HSE06 run on Hf₃C₂N (P3̄m1, no. 164), neutral nitrogen vacancy defect, 54-atom cell finished: density of states within about 0.4 eV of the Fermi level = 0.131 states/eV per atom
MVS run on IrO2 (Pa-3) finished: density of states within about 0.4 eV of the Fermi level = 0.617 states/eV per atom
v2-sregTM run on SrPd₂SnAs (P4/nmm, no. 129), neutral tin vacancy defect, 30-atom cell finished: density of states within about 0.4 eV of the Fermi level = 0.451 states/eV per atom
HSE06 run on Co₂Ni₃Si₁₀ (I4/mmm, no. 139), aluminum substitutional on silicon (site 3 of 3), 2.5% Al finished: density of states within about 0.4 eV of the Fermi level = 0.132 states/eV per atom
MVS run on Y₄SbAsSe₂ (P2/m, no. 10) finished: density of states within about 0.4 eV of the Fermi level = 0.322 states/eV per atom
LDA run on CoSe (R3m), Bi substituting for Se, 1 in 15 finished: density of states within about 0.4 eV of the Fermi level = 0.913 states/eV per atom
HSE06 run on RuPdGaAl (Pmmm, no. 47), neutral ruthenium antisite on the palladium site, 32-atom cell finished: density of states within about 0.4 eV of the Fermi level = 0.146 states/eV per atom
r2SCAN run on Zr₂InSn (P4/mmm, no. 123), thallium substitutional on indium, 1 in 8 finished: density of states within about 0.4 eV of the Fermi level = 0.503 states/eV per atom
AM05 run on Rh3CoNi3Al7 (P1), neutral Ni-on-Al antisite (site 4 of 7), 28-atom cell finished: density of states within about 0.4 eV of the Fermi level = 0.550 states/eV per atom
AM05 run on Ca2Rh3Al (R-3m) finished: density of states within about 0.4 eV of the Fermi level = 0.690 states/eV per atom
r2SCAN run on SrCoZnP (P4/nmm, no. 129) finished: density of states within about 0.4 eV of the Fermi level = 0.481 states/eV per atom, spin polarisation near the Fermi level = 19.93 %, largest spin moment on one atom = 0.584 μB
PBEsol run on MoPd₄ (R3̄m, no. 166), neutral palladium antisite on the molybdenum site, 35-atom cell finished: density of states within about 0.4 eV of the Fermi level = 1.137 states/eV per atom